CuZn2InSe4 (I-42m, tetragonal) / DD-r²SCANH with spin-orbit coupling / theoretical bandgap: 1.5 eV
Bi4Te5S (R-3m, rhombohedral) / HSE06+D3 / theoretical bandgap: 0.5 eV
Dy2Co2In (Cmmm, orthorhombic) / r2SCAN (remark: 4f levels left out) / theoretical bandgap: 0.0 eV
Ruddlesden-Popper SrLa2Al2O7 (I4/mmm) / HSE06 / theoretical bandgap: 4.4 eV
MgCd2ZnTe4 (I-4, tetragonal) / HSE06+D3 / theoretical bandgap: 2.3 eV
Ba7CaTa32O88 (P312, trigonal) / HSE06 / theoretical bandgap: 5.0 eV
Sr2NbO3N (Cmcm, orthorhombic) / HSE06 / theoretical bandgap: 1.5 eV
InAsF6 (R-3, rhombohedral), start: r²SCAN / GW (G0W0 from r²SCAN) / theoretical bandgap: 7.2 eV
Sc11Ga20CrO48 (P1, triclinic) / HSE06 / theoretical bandgap: 4.4 eV
Sr4Hf3GeO12 (P-1, triclinic) / HSE06 / theoretical bandgap: 5.9 eV
chalcopyrite BeGeP2 / HSE06 / theoretical bandgap: 1.6 eV
Ag2HgSiTe4 (I-4) / r²SCAN+rVV10 / theoretical bandgap: 0.7 eV
TlCa12Bi7Ge12O48 (R-3, rhombohedral) / r²SCANh / theoretical bandgap: 3.2 eV
Y(SH)2Cl (P21/m, monoclinic) / r²SCAN+rVV10 / theoretical bandgap: 2.6 eV
Ce3Zr5O16 (C222, orthorhombic) / r²SCANh / theoretical bandgap: 3.1 eV
Nd2Fe12P7 (P-6, hexagonal) / r2SCAN (remark: 4f levels left out) / theoretical bandgap: 0.0 eV
Be2TeS (I-42d) / r²SCANh / theoretical bandgap: 3.1 eV
Li3BiBr6 (C2/m) / HSE06 / theoretical bandgap: 3.9 eV
Al53SbN54 (R3, rhombohedral) / HSE06 / theoretical bandgap: 3.2 eV
K3Tl3SnO8 (R-3m) / HSEsol / theoretical bandgap: 2.4 eV
Ti2Sn3O10 (Cmm2, orthorhombic) / HSE06 / theoretical bandgap: 3.6 eV
Pr3BiO4Br4 (Pmm2, orthorhombic) / r2SCAN (remark: 4f levels left out) / theoretical bandgap: 4.0 eV
BaGaBi2 (Cccm) / HSE06 with spin-orbit coupling / theoretical bandgap: 0.0 eV
LiAlF4 (P21/c, monoclinic) / HSE06 / theoretical bandgap: 10.3 eV